Formula	Case	Theory	Remark	Au 4f7/2 core-level binding energy (CLBE, Fermi-level reference, aligned to one measured peak) [eV]	Au 4f7/2 BE shift from the substrate signal [eV]	Initial-state component of the Au 4f7/2 binding energy shift with respect to the substrate line [eV]	Au 4f7/2 XPS shift due to final-state effects, measured from the substrate's own peak [eV]
bare Au(111)	surface Au atom (bonded to 9 Au, and to Al of the adsorbate; 0.1 Å above the adsorbate-free surface's top heavy atom; one of 2 alike) beside the adsorbed product of the step AlMe3 → AlMe2* + Me*, coverage 0.86 per nm²	r2SCAN ΔSCF on r2SCAN+rVV10 geometries	its lab check passed, but had no case like this; the real surface's full reconstruction is left out; the product may have lower forms	83.94	0.00	0.05	-0.05